Crystal; Space group; System; Theory; Remark; Result
4H-silicon carbide; -; Ni incorporated on the Si sublattice, 4H polytype, charge 0, spin 1, on the hexagonal site of Si, about Cs symmetry, nucleus: C with 3 Si at 1.86 Å and 1 Ni at 1.95 Å, 1.95 Å from the atom with the most spin; HSE06 hybrid DFT; -; "isotropic HFCC for ¹³C 29.3 MHz; ¹³C anisotropic hyperfine parameter b (A∥ = a + 2b) 11.0 MHz; Voronoi spin population of the atom 0.240 electrons; l = 0 projected spin population in the atom's PAW sphere 0.012 electrons; net p-electron spin within the atom's projector augmented-wave sphere 0.121 electrons"
C; Fd-3m; Al on C's site, charge +1, spin 1, about C3v symmetry, nucleus: C with 3 C at 1.49 to 1.50 Å and 1 Al at 1.81 Å, with the most spin, mean of 3 alike; DD-PBE0 on HSE06 geometries; probably depends on the cell's size; "isotropic HFCC for ¹³C 11.6 MHz; ¹³C anisotropic hyperfine parameter b (A∥ = a + 2b) 14.0 MHz; Voronoi spin population of the atom 0.226 electrons"
alpha-quartz silicon dioxide; P3₂21, #154; pair made of C incorporated on the O sublattice and Cu in an interstitial position, charge +1, spin 1, about C1 symmetry, nucleus: C with 2 Si at 1.79 Å and 1 Cu at 1.90 Å, part of the defect and with the most spin; PBEsol on HSE06 geometries; the ground state is unsure; "isotropic HFCC for ¹³C 47.1 MHz; ¹³C anisotropic hyperfine parameter b (A∥ = a + 2b) -24.3 MHz; Voronoi spin population of the atom 1.071 electrons"